Simulation summary

According to PBE, the Sr-Mn-Cu-Zn compound SrMn4Cu5Zn2 [P4/mbm] has a lattice parameter a of 8.462 Å and a c-axis length of 5.227 Å.
At the PBEsol level, a sheet of In2SeS shows a lattice parameter a of 3.919 Å, a mean nearest-neighbour distance of 2.580 Å and a vertical height h between the lowest and highest atoms of 5.249 Å.
According to r2SCAN, the magnesium cadmium sulfide MgCd2S3 [P63mc] (at p = 6 GPa) has a lattice parameter a of 4.002 Å, a c-axis length of 19.51 Å, a volumetric mass density of 4.238 g/cm^3, a mean nearest-neighbour distance of 2.429 Å, a minimum first-shell coordination distance d_min of S of 2.380 Å and a maximum first-shell S–neighbour separation r_max of 2.483 Å.
At the PBE+U level, Sr2LuFeO5 [Ima2] shows a lattice parameter a of 15.30 Å, a unit cell dimension b of 6.122 Å and a c-axis length of 5.943 Å.